Computed values

Pd$_2$NiTe$_2$ (palladium nickel telluride) (space group No. 72), (110)-oriented surface, slab thickness = 10.9 Å by HSE06 => N(E) within ~0.2 eV of E$_F$ 0.381 states/eV per atom
intermetallic Ta$_5$Mo$_3$ (110) surface (space group No. 123), slab thickness = 4.5 Å by r2SCAN => N(E) within ~0.2 eV of E$_F$ 1.075 states/eV per atom